Ba<sub>4</sub>PdPtCl<sub>2</sub> in P2/m; r2SCAN+rVV10; permittivity at 633 nm (ε1): 5.1; permittivity at 633 nm (ε2): 3.9
GdTbCu2O4 in No. 164; r²SCAN; electron effective mass: 0.92 m_e
Ag<sub>2</sub>NiMnO<sub>4</sub> in P2/m; r2SCAN+U; electron effective mass: 1.10 m_e
Sc<sub>3</sub>Ni<sub>4</sub> in R-3; r²SCAN; unscreened plasma energy of free electrons: 2.83 eV; least unscreened plasma energy over polarisations: 2.67 eV; lowest plasmon: 13.75 eV; plasmonic quality −ε1/ε2 at 633 nm: 0.18; sunlight absorbed by an opaque piece: 40 %; daylight through a 10 nm film: 26 %
Rb<sub>3</sub>Ho<sub>2</sub>TmO<sub>6</sub> in C2/m; r²SCAN; mean Bader basin volume (Rb): 22.5 Å³; mean Bader basin volume (Ho): 13.4 Å³; mean Bader basin volume (Tm): 12.7 Å³; mean Bader basin volume (O): 15.5 Å³
ordered Hf<sub>0.75</sub>Ti<sub>0.25</sub> in Imm2; r²SCAN; field gradient Vzz (Ti): 1.91 ×10²¹ V/m²; field gradient's asymmetry (Ti): 0.70; quadrupole coupling size (Ti): 11.4 MHz; highest NQR line (Ti): 2.32 MHz
TiRhIrCu in Pmmm; r²SCAN; states at the Fermi level per eV per atom of its element (Ti 3d): 0.33; states at the Fermi level per eV per atom of its element (Rh 4d): 1.05; states at the Fermi level per eV per atom of its element (Ir 5d): 1.09; states at the Fermi level per eV per atom of its element (Cu 3d): 0.45
RhPd<sub>2</sub>Pt<sub>6</sub> in C2/m; r²SCAN; reflectance (450 nm): 75 %; reflectance (550 nm): 79 %; reflectance (633 nm): 82 %; reflectance (650 nm): 83 %
Y<sub>2</sub>Ir<sub>5</sub>P<sub>2</sub> in P4/mmm; r²SCAN; permittivity at 633 nm (ε1): 5.3; permittivity at 633 nm (ε2): 27
Rb<sub>2</sub>NaAl<sub>3</sub>F<sub>12</sub> in R-3m; r²SCAN; formation energy: -3.65 eV/atom
LaNbAsO in P4/nmm; r²SCAN; volume: 19.6 Å³/atom
K<sub>2</sub>BaZn<sub>3</sub>F<sub>12</sub> in R-3m; r²SCAN; nearest neighbours (Zn–F): 1.87 Å; nearest neighbours (K–F): 2.60 Å; nearest neighbours (Ba–F): 2.70 Å